Crystal & Space group & System & Method & Remark & Result \\
\hline
freestanding corundum-type Al$_{2}$O$_{3}$ (α phase, R$\bar{3}$c) nanosheet with (01$\bar{1}$2) faces and a thickness of 8 cation layers & - & reference cell for hkl: 4.8 × 4.8 × 13.0 Å, adsorbate loading per face: 3 H$_{2}$O per 24 Å² & r2SCAN+rVV10 & not checked against measurements & distance between cation planes 1 and 2, counting inward from the surface (average of top and bottom faces) 1.438 angstrom; distance between cation planes 2 and 3, counting inward from the surface (average of top and bottom faces) 2.057 angstrom; distance between cation planes 3 and 4, counting inward from the surface (average of top and bottom faces) 1.417 angstrom; distance between cation planes 4 and 5, counting inward from the surface (average of top and bottom faces) 2.057 angstrom \\
Si-H bond cleavage in SiH(GeH$_{3}$)F-H (SiGe cluster model) by aqueous OH⁻ & - & plus 3 explicit H2O, etchant conc. 1 M, proceeding associatively & ωB97M-V/SMD//B3LYP-D4 & this method missed its lab check; rough, as its top isn't a saddle & gas-phase electronic energy term in the Gibbs free energy barrier ΔG‡ at 25 °C 52.8 kJ/mol; continuum solvation contribution to the Gibbs energy of activation at 25 °C 14.1 kJ/mol; zero-point correction to the Gibbs free energy barrier at 25 °C -15.6 kJ/mol; thermal enthalpy contribution to the Gibbs free energy of activation at 25 °C -2.9 kJ/mol; entropic barrier −TΔS‡ at 25 °C 4.8 kJ/mol \\
O-doped wurtzite Al$_{0.67}$Sc$_{0.33}$N with O on 12.5% of anion sites and charge-compensating vacancies on 4.17% of cation sites & - & unstressed, disorder represented by a single Al$_{30}$Sc$_{16}$N$_{42}$O$_{6}$ quasirandom cell & DFT-LDA & not checked against measurements & a 3.255 angstrom; unit-cell parameter c 4.883 angstrom \\
underdense amorphous InGaZnO$_{4}$ of density 4.75 g/cm³ & - & O atom (bonded to 1 In, 1 Ga and 1 Zn; to 2 In, 1 Ga and 1 Zn without the defect; 3.45 Å from the defect) at an O vacancy (charge +2; the missing O was bonded to 3 In and 1 Ga; nearest metals In at 2.4 Å, In at 2.6 Å, Ga at 2.7 Å, In at 3.0 Å and Zn at 3.6 Å) & LAK on r2SCAN geometries & such values missed their lab check; a learned potential made the glass; the structure isn't a minimum in HSE06; includes a lasting rearrangement of the glass; the sign means little, as η is near 1 & NQCC C_Q for ¹⁷O 4.36 MHz \\
crystalline ZrF$_{4}$ & C2/c & etch reaction ZrF4(s) + 2 HNMe2(g) → ZrF2(NMe2)2(g) + 2 HF(g) & HSE06-D3(BJ)//r2SCAN+rVV10 & only r2SCAN+rVV10 has a lab check's verdict & energy of the overall reaction per atom removed 4.47 eV \\
Si(100)-(2×1), with one F on each dimer atom & - & etch step F2(g) → F (on a further Si) + F (on the site's own Si and its neighbour Si), with the surface's Si-Si parted (the first reaction of F2 near the Si-O back bond of (*O)(*Si)(*SiF)SiF; O inserted in one of its back bonds), 1.18 nm² cell & HSE06-D3(BJ)//r2SCAN+rVV10 & not checked against measurements & ΔE$_{ads}$ before reaction (negative if bound) -0.05 eV; reaction energy from the separated reactants to the product -6.56 eV \\
structural model 3 of SiO$_{2}$ on (001)-oriented Si & - & Si atom (bonded to 1 F at 1.58 Å and 3 O at 1.60 to 1.62 Å; bonded to the added F; 3.6 Å into the amorphous SiO2 from the interface) at a Si dangling bond (backed by three O) with added F (charge 0; 3.9 Å into the amorphous SiO2 from the interface) in a stack & HSE06 ΔSCF & atoms' shifts narrowly missed their lab check; one small model of the interface; the frozen core made Si's shifts 12% too large in test molecules & Si 2p chemical shift relative to the same atom in the absence of the defect 0.90 eV \\
gas-phase reaction SiCl(CH3)3 → C2H6 + SiClCH3 & - & - & r2SCAN-D4//PBE0-D3(BJ) & not checked against measurements & ΔH$_{r}$(T = 298 K) 264.8 kJ/mol \\
gas-phase ion-pair formation e⁻ + Si(O)HMe → Si(O)H⁺ (rearranged) + CH3⁻ + e⁻ & - & - & ωB97M-V//ωB97X-D3(BJ) & not checked against measurements & thermodynamic threshold (T = 0 K) 9.58 eV \\
Si–O bond cleavage in Si(OH)$_{3}$-OZr(OH)$_{3}$ (zirconium silicate cluster model) by OH⁻ in aqueous solution & - & plus 3 explicit H2O, etchant conc. 1 M, proceeding associatively & ωB97M-V/SMD//B3LYP-D4 & this method missed its lab check; includes the metal's uptake of water; the metal may hold too few waters; forms with a further bridge, which can be much lower, were left out & electronic energy of the pre-reaction complex with respect to the separated reactants -170.1 kJ/mol; electronic energy of transition state 1 (silicon–oxygen bond formation) referenced to the infinitely separated reactants -87.8 kJ/mol; ΔE$_{elec}$ of the first intermediate (adduct) vs. separated reactants -98.1 kJ/mol; electronic energy of the second saddle point (H transfer) relative to the separated-reactant asymptote -97.5 kJ/mol; electronic energy ΔE of intermediate 2 (adduct) referenced to the free reactants -131.2 kJ/mol; electronic energy of the third transition state (Si–O bond breaking) with respect to the separated reactants -116.1 kJ/mol \\
a 5-atom Cu cluster on Ge(100)-(2×1), with one H on each dimer atom & - & lowest form found, unreacted with the surface & rev-vdW-DF2 & the same calculation in r2SCAN+rVV10 missed its lab check; rests on an intact structure that is metastable against reacting with the surface & E$_{form}$ per atom (vs. bulk metal) 1.16 eV; average binding energy per atom of the supported cluster, free-atom reference (positive = bound) 2.44 eV; E$_{frag}$ (3 + 2 atoms, fragments adsorbed) 1.20 eV \\
HfO$_{2}$ with the tetragonal P42/nmc structure & - & ε$_{xx}$ = ε$_{yy}$ = 0% referred to the polar phase's (101) plane, this phase's own lowest-energy orientation & HSE06 on r2SCAN+rVV10 geometries & not checked against measurements & calculated energy band gap 6.36 eV \\